Formula & Symmetry & Case & Method & Result \\
\hline
1T-niobium disulphide & - & selenium incorporated on the sulfur sublattice (Se_S), 12.5% Se doping & vdW-DF-C09 & density of states within about 0.4 eV of the Fermi energy 0.515 states/eV per atom \\
Co8MoNb2Ta & P3m1, trigonal & rhodium incorporated on the cobalt sublattice (Rh_Co) (site 2 of 4), substituted fraction x = 1/24 & DFT (PBEsol) & density of states within about 0.4 eV of the Fermi energy 1.479 states/eV per atom; spin polarization around the Fermi energy -3.43 %; maximum atom-resolved spin moment 0.478 μB \\